Calculations on V_O near the a-SiO2/1L-MoS2 interface (3.2 Å into the amorphous SiO2 from interface 1, total charge 0, reaction: Si-Si + H2O → Si-OH + H-Si) with r2SCAN+rVV10 (remark: one path at one site in one model; an end point may not be fully relaxed; may include a change elsewhere in the stack; the reactants have a lower arrangement; only H's modes are counted, with one too many at the saddle; not checked against measurements) yield a zero-point correction to the forward barrier (with hydrogen) of -0.053 eV, a zero-point correction to the forward barrier (with deuterium) of -0.037 eV, a zero-point correction to the reverse barrier (with hydrogen) of 0.018 eV, a zero-point correction to the reverse barrier (with deuterium) of 0.013 eV, a zero-point correction to the reaction energy (with hydrogen) of -0.071 eV and a zero-point correction to the reaction energy (with deuterium) of -0.050 eV.
With r2SCAN, we obtain for a Ge3≡Ge• dangling bond near the HfO2/Ge(001) interface (0.6 Å into the Ge from interface 1, the upper (001) face of Ge against HfO2, total charge 0, reaction: Ge-H → bare Ge + H in a nearby bond) (remark: one path at one site in one model; a route with other bond changes is lower; only H's modes are counted; not checked against measurements) a zero-point correction to the forward barrier (with hydrogen) of -0.077 eV, a zero-point correction to the forward barrier (with deuterium) of -0.054 eV, a zero-point correction to the reverse barrier (with hydrogen) of -0.055 eV, a zero-point correction to the reverse barrier (with deuterium) of -0.039 eV, a zero-point correction to the reaction energy (with hydrogen) of -0.022 eV and a zero-point correction to the reaction energy (with deuterium) of -0.016 eV.
Calculations on three-coordinated Si defect (2 × Si, 1 × O neighbors) near the interface of Si(001) with HfO2 (0.4 Å into the Si from interface 1, the upper (001) face of Si against HfO2, total charge 0, reaction: Si-H + HF → Si-F + H2) with r2SCAN (remark: one path at one site in one model; only H's modes are counted; not checked against measurements) yield a zero-point correction to the forward barrier (with hydrogen) of -0.098 eV, a zero-point correction to the forward barrier (with deuterium) of -0.069 eV, a zero-point correction to the reverse barrier (with hydrogen) of 0.016 eV, a zero-point correction to the reverse barrier (with deuterium) of 0.011 eV, a zero-point correction to the reaction energy (with hydrogen) of -0.114 eV and a zero-point correction to the reaction energy (with deuterium) of -0.080 eV.
Calculations on the reaction Ru(acac)2(CO)2* → Ru(acac)2(CO)* + CO* on Al-terminated RuAl(100) (acac: acetylacetonate) with rev-vdW-DF2 (remark: the barrier may be far too high, as the path may not begin at the reactant's lowest pose) yield a zero-point correction to the forward barrier of -0.07 eV.